When the ligand transfer O* + Hacac → O-H* + acac*, which hands acac to a top Y atom (originally bonded to 5 O) on clean Y₂O₃(111), bixbyite (D5_3) structure (surface area of 1.94 nm² per cell) is calculated with transition-state theory on r2SCAN+rVV10 (remark: not checked against measurements; a lower path may exist), the log10 k (k in s⁻¹) at 150 °C, starting from the adsorbed state is 11.5, the log10 k (k in s⁻¹) at 250 °C, starting from the adsorbed state is 11.8 and the log10 k (k in s⁻¹) at 350 °C, starting from the adsorbed state is 11.9.

When the gas-phase oxidative addition CoCp(CO) + HCl → CoHCpCl(CO) is calculated with ωB97M-V//ωB97X-D3(BJ) (remark: this method missed its lab check on activation energies), the 298 K activation enthalpy for the triplet channel measured from the separated-reactant asymptote is 38.7 kJ/mol.

When an O atom (bonded to 4 In; 3.55 Å from the defect) at interstitial H (charge +1; as a hydroxyl; nearest metals Zn at 2.3 Å, In at 2.6 Å, In at 2.7 Å, In at 2.8 Å and In at 2.9 Å) in amorphous In-Ga-Zn oxide (In:Ga:Zn = 5:1:3) is calculated with LAK on r2SCAN geometries (remark: such values missed their lab check; a learned potential made the glass; the sign means little, as η is near 1), the ¹⁷O quadrupole coupling C_Q (eQV_zz/h) is 1.84 MHz.

We ran ωB97X-D3(BJ) on the prereaction complex for gas-phase formation of ScBr₂I and HBr from ScBr₃ and HI by protonolysis (spin multiplicity 1) and found that its distance between the H and Br atoms that become bonded in the reaction is 4.17 Å and its Mayer bond order of the new H–Br bond made by the reaction is 0.00.

We ran r2SCAN + a Boltzmann size-effect model on LiAg₂Al (Fm-3m, #225) ((110) surface orientation, in-plane transport direction orthogonal to [1-10], no grain boundaries, purely diffuse surface scattering) (remark: not checked against measurements; its bulk resistivity comes from a calculation that missed its lab check) and found that its 295 K resistivity of a square nanowire, 5 nm × 5 nm cross-section is 20.8 uOhm cm, its 295 K resistivity of a square nanowire, 10 nm × 10 nm cross-section is 12.9 uOhm cm and its 295 K resistivity of a square nanowire, 20 nm × 20 nm cross-section is 8.78 uOhm cm.

We ran ωB97M-V/SMD//B3LYP-D4 on Ta–O bond cleavage in TaO(OH)₂-OTaO(OH)₂ (Ta₂O₅ cluster model) by HO₂⁻ in aqueous solution with the anion's O–O bond left intact (microsolvated by 3 extra waters, 1 mol/L etchant, metal binds the entering ligand first) (remark: this method missed its lab check; no saddle was found, so a constrained structure stands in for it; in ωB97M-V/SMD it lies below a neighboring minimum, so is no barrier from that side; includes the metal's uptake of water; the metal may hold too few waters; forms with a further bridge, which can be much lower, were left out) and found that its Gibbs free energy change at 25 °C on going from the separated reactants to transition state 4 (breaking of the Ta-O bond) is -91.4 kJ/mol.

We ran RPBE ΔSCF on r2SCAN+rVV10 geometries on the bare Ni(100) surface (remark: its calibration, in a metal, may not carry over) and found that its Ni 2p3/2 core-electron binding energy (CEBE) in the bulk interior, with respect to EF and calibrated to a single experimental line is 852.08 eV.

When one Y atom on defect-free freestanding single-layer 1T-HfSe₂ is calculated with r2SCAN+rVV10 (remark: this method missed its lab check; may not be converged), the binding energy at the most stable site, relative to the free atom (positive = bound) is 4.18 eV, the saddle-point energy for permeation relative to the free atom is -1.31 eV, the formation energy at the most stable site, referenced to bulk Y is 0.15 eV and the energy of the penetration transition state referenced to bulk Y is 3.02 eV.

When the gas-phase reaction BBr2 → BBr + Br is calculated with CCSD(T)//PBE0-D3(BJ) (remark: not checked against measurements), the ΔH_diss(298 K) of the bond is 257.7 kJ/mol.

We ran scalar-relativistic Hartree-Fock on a pair of neutral Ba and Re atoms in vacuum (most stable electronic state found, E = 0 for the dissociated atoms) (remark: not checked against measurements) and found that its interaction energy at a separation of 0.9 Å is 523.9 eV, its interaction energy at a separation of 1 Å is 334.5 eV and its interaction energy at a separation of 1.1 Å is 215.8 eV.

When the second transition state in the aqueous cleavage of the Ge-Si bond of Ge(OSiH3)(SiH3)2-SiH3 (a cluster model of SiGe under its native oxide) by HF2⁻ (3 further explicit waters, etchant at 1 mol/L, associative path; at this point: Ge-F forms, Ge-Si breaks and 2 H transfers) is calculated with B3LYP-D4/C-PCM, the internuclear distance of the scissile Ge–Si bond to the leaving group is 3.457 Å, the imaginary frequency magnitude is 77 cm-1, the forming Ge–F bond distance is 2.880 Å and the angle of the bond being formed to the leaving-group bond is 94 deg.

When the gas-phase reaction SiCl3(OiPr) → SiCl3(OH) + propene is calculated with r2SCAN-D4//PBE0-D3(BJ) (remark: not checked against measurements), the one-step activation enthalpy at 298 K is 201.2 kJ/mol.

When a free-standing 1.72 nm thick (100) film of TaAs (I4₁md, #109) (number of atomic layers: 10, T: 300 K, transport axis: [010]) is calculated with PBEsol + non-self-consistent spin-orbit coupling on rescaled r2SCAN geometries (remark: not checked against measurements), the width-normalized ballistic conductance is 2.68 G₀/nm, the ballistic conductance per unit cross-sectional area is 0.121 ×10¹⁵ S/m², the ballistic conductance per unit area normalised by its bulk value is 3.68 and the electrical conductivity normalized to the bulk value for the same constant relaxation time is 2.01.

We ran RPBE//rev-vdW-DF2 on the surface reaction AlCl₂_ads → AlCl_ads + Cl_ads on single-crystal Mo(110) (remark: this method puts whole depositions too far uphill) and found that its ΔE_rxn (species adsorbed separately) is -0.83 eV.

When gaseous AlMe(SH) (name: methyl(sulfanyl)aluminium) is calculated with binary-encounter-Bethe (BEB) theory on Hartree-Fock orbitals with an ωB97M-V threshold (remark: not checked against measurements), the Maxwellian-averaged ionization rate coefficient at an electron temperature of 2 eV is 7.7e-16 m³/s, the Maxwellian-averaged ionization rate coefficient at an electron temperature of 3 eV is 4.4e-15 m³/s, the Maxwellian-averaged ionization rate coefficient at an electron temperature of 5 eV is 2.2e-14 m³/s and the Maxwellian-averaged ionization rate coefficient at an electron temperature of 10 eV is 9.2e-14 m³/s.

We ran r²SCAN on an O atom (of a hydroxyl; neighbours In at 2.15 Å (which has 6 O), In at 2.27 Å (5 O); H at 0.967 Å; 0.97 Å from the defect) at interstitial H (charge -1; as a hydroxyl; nearest metals In at 2.5 Å, In at 2.7 Å, In at 2.7 Å, In at 2.7 Å and In at 2.8 Å) in amorphous In-Ga-O with In:Ga = 3:1 (remark: not checked against measurements; a learned potential made the glass; it may ionize in a larger cell; metals trap two of the electrons, and in HSE06 such forms are almost never as stable as charge +1; without the cell's charged background, about 0.2 eV higher per unit of positive charge; with the core hole its sign may differ) and found that its O 1s BE shift (initial state only) vs. mean O BE of the defect-free film is 0.10 eV and its initial-state ΔBE(O 1s) vs. the same atom without the defect is 0.40 eV.

We ran r²SCAN on an O atom (bonded to 2 In, 1 Ga and 1 Zn at 1.88 to 2.23 Å) in InGaZnO₄ in the amorphous phase (defect-free, melt-quenched sample 2) (remark: such values missed their lab check; a learned potential made the glass) and found that its ¹⁷O quadrupole coupling C_Q (eQV_zz/h) is -2.20 MHz and its ηQ is 0.19.

When Si-site-doped SiGe (F-43m) with 3.7×10²⁰ P atoms per cm³ (1.56% of that sublattice) (periodically doped ordered alloy, neutral impurities, r2SCAN cell parameters from before doping, excluding SOC) is calculated with r²SCAN (remark: the same calculation in HSE06 missed its lab check), the Drude effective mass of the dopant-free host with as many conduction electrons, modelled with rigid bands is 0.333 m₀ and the bare plasma frequency ωp of the pristine host under rigid-band n-type doping to the same carrier density is 1.23 eV.

When one absorbed water molecule (undissociated or split into a hydroxyl pair) in an amorphous oxide with cation ratio In:Ga:Zn = 2:1:1 (Fermi level at the conduction band minimum, against water vapour) is calculated with r²SCAN (remark: a learned potential made the glass; not checked against measurements, and a related check on crystals missed; without dispersion), the standard deviation over sites beside voids of the formation energy (charge 0, as two hydroxyls) is 0.24 eV and the standard deviation over sites beside voids of the formation energy (charge 0, as a whole molecule) is 0.39 eV.

When Pca2₁ Hf₀.₅Zr₀.₅O₂ with 6.25% Sc on cation sites, compensated by vacancies on 1.56% of O sites (biaxially strained (+2%) (001) film, single Hf₁₅Zr₁₅Sc₂O₆₃ SQS, coherent polarization reversal by exchange of the polar and nonpolar spacer layers) is calculated with r2SCAN+rVV10 (remark: this method missed its lab check; the path passes a structure below both polar states; real films switch at far lower fields), the Ec (intrinsic, max. path slope, forward) is 26.5 MV/cm and the intrinsic coercive field from the maximum slope of the switching path, backward is 23.6 MV/cm.

When a pair of neutral Rh and Ta atoms in vacuum (lowest-energy electronic solution found, head-on encounter, energy as ECM) is calculated with scalar-relativistic LDA (remark: not checked against measurements), the r_min(E = 300 eV) is 0.937 Å, the r_min(E = 1000 eV) is 0.715 Å and the r_min(E = 3000 eV) is 0.528 Å.

When the gas-phase reaction MoH2Cp2 + Si(NH2)4 → MoH(NH2)Cp2 + SiH(NH2)3 (second reactant: a molecular model of an amino group; surface modeled: silicon nitride) is calculated with r2SCAN-D4//ωB97X-D3(BJ) (remark: not checked against measurements), the enthalpy change of the reaction at 298 K is 134.3 kJ/mol.

We ran r²SCAN on t-phase ZrO₂ (space group P42/nmc) with 3.12 cation% Ga and 3.12 cation% Ta (fully relaxed, single Zr₃₀GaTaO₆₄ SQS) (remark: not checked against measurements) and found that its average high-frequency dielectric constant ε∞ is 5.05.

When a complex of the O vacancy and the O vacancy in α-quartz SiO₂ (P3₂21, #154) (charge -1, spin 1/2, about C2 symmetry, nucleus: O with 2 Si at 1.61 to 1.67 Å, 3.61 Å from the atom with the most spin, mean of 2 alike) is calculated with HSE06, the local p-channel spin population (PAW-sphere projection) is 0.003 electrons.

When the YI(OH)⁻ + I dissociation channel of isolated YI₂(OH)⁻ is calculated with ωB97M-V//ωB97X-D3(BJ) (remark: not checked against measurements), the energy of dissociation at 0 K is 3.89 eV.

When a C atom (bonded to 3 H and N; one of 2 alike) of intact adsorbed HNMe2 on amorphous Al2O3 with 7.2 OH per nm² (coverage 0.90 per nm²) is calculated with PBEsol ΔSCF on r2SCAN+rVV10 geometries (remark: one small patch, and a learned potential made the glass; the surface is metastable, as it has a lower form), the C 1s binding energy (referenced to the vacuum level of the adsorbate-free surface, calibrated to one measured line) is 291.35 eV.

We ran PBE0-D3(BJ) on gaseous HfF4 and found that its R(Hf-F), central atom-ligand is 1.887 Å, its intrinsic atomic orbital charge on the central Hf is 1.99 e and its atoms-in-molecules (AIM) charge of the central Hf atom is 2.82 e.

When the model's 2 Si atoms bonded to three Si and one H in the Si in a stack of HfO₂/nitrided SiO₂/Si(001) is calculated with PBEsol on HSE06 geometries (remark: atoms' shifts narrowly missed their lab check; one small model of the interface; the frozen core made Si's shifts 12% too large in test molecules), the average initial-state Si 2p core-level shift relative to the mean binding energy inside the silicon is -0.30 eV, the minimum initial-state ΔBE(Si 2p) vs. mean line in the Si interior is -0.52 eV and the maximum initial-state contribution to the Si 2p binding-energy shift relative to the average line in the Si interior is -0.07 eV.

When the 11 O atoms (those within 4 Å of the defect) at interstitial H (charge -1; as H on metal; nearest metals Zn at 1.8 Å, In at 2.0 Å, In at 2.1 Å, Zn at 3.2 Å and In at 3.3 Å) in amorphous In-Ga-Zn oxide (In:Ga:Zn = 10:1:1) is calculated with r²SCAN (remark: not checked against measurements; a learned potential made the glass; usually not the lowest form at this charge; without the cell's charged background, about 0.2 eV higher per unit of positive charge), the site-averaged initial-state O 1s CLBE shift relative to the same sites without the defect is -0.05 eV.

When Pca2₁ ZrO₂ with 3.12% Ba on cation sites, compensated by vacancies on 1.56% of O sites (epitaxially strained to the (001) plane of the polar phase at -2% biaxial strain, in its own lowest-energy orientation, single Zr₃₁BaO₆₃ SQS) is calculated with r2SCAN+rVV10 (remark: not checked against measurements), the shortest pseudocubic lattice parameter is 4.961 Å, the length of the middle pseudocubic axis is 5.186 Å and the pseudocubic long-axis length is 5.310 Å.

When Lu/Ta co-substituted Pca2₁ HfO₂ (Lu on 12.5% of cation sites, Ta on 12.5% of cation sites) (σ = 0, Hf₂₄Lu₄Ta₄O₆₄ SQS (one configuration), homogeneous P reversal through P4_2/nmc) is calculated with LDA (remark: not checked against measurements), the activation barrier for ferroelectric switching is 67.0 meV per formula unit, the end-point energy difference of the switching path (final minus initial) at fixed dopant arrangement is -1.2 meV per formula unit and the Ps = ΔP/2 along the c axis is 56.9 μC cm⁻².

When an In atom (neighbours O at 2.07, 2.08, 2.16 and 2.27 Å; H at 1.89 Å; nearest metal Ga at 2.95 Å; 1.89 Å from the defect) at interstitial H (charge -1; as H on metal; nearest metals In at 1.9 Å, In at 2.0 Å, Ga at 2.6 Å, In at 2.9 Å and Ga at 3.4 Å) in amorphous In-Ga oxide (In:Ga = 1:1) is calculated with HSE06 on r2SCAN geometries (remark: such values missed their lab check, which had only other elements; a learned potential made the glass; usually not the lowest form at this charge; includes a lasting rearrangement of the glass), the nuclear quadrupole interaction constant C_Q(¹¹⁵In) is 220 MHz and the ηQ is 0.88.